AgCl3Pb (Cm, monoclinic) by r²SCAN+rVV10 → hole mass 2° off the c-axis 0.51 mₑ, m*h,b 3.5 mₑ, m* of holes at 2° from the normal to (100) 18 mₑ
B15CaGd2K7O30 (R32, rhombohedral) by r2SCAN → hole eff. mass (ab plane) 3.8 mₑ, hole eff. mass (c direction) 4.5 mₑ
Br8Cd3Mn (R-3m, rhombohedral) by r²SCAN+U+rVV10 → hole eff. mass (ab plane) 2.0 mₑ, hole eff. mass (c direction) 1.8 mₑ
Ag2HO4P (P3112, trigonal) by r2SCAN → hole eff. mass (ab plane) 7.9 mₑ, hole eff. mass (c direction) 8.2 mₑ
F8IrPb2 (C2/m, monoclinic) by r2SCAN → hole mass 6° off the c-axis 5.5 mₑ, m* of holes at 6° from the normal to (100) 39 mₑ, m*h,b 48 mₑ
Cl2DyGeHo (P3m1, trigonal) by r²SCAN+rVV10 → hole eff. mass (ab plane) 0.65 mₑ, hole eff. mass (c direction) 16 mₑ
AgBr6Tl2V (P-1, triclinic) by r²SCAN+U+rVV10 → hole band mass in a direction inclined at 18° to [100] 3.3 mₑ, hole effective mass at 17° from the normal to the ac plane 6.2 mₑ, effective mass of holes in a direction inclined at 23° to [101] 9.5 mₑ
C6H3OP (Pnma) by r²SCAN+rVV10 → m*h,b 1.6 mₑ, hole effective mass along the a axis 4.8 mₑ, hole eff. mass (c direction) 5.1 mₑ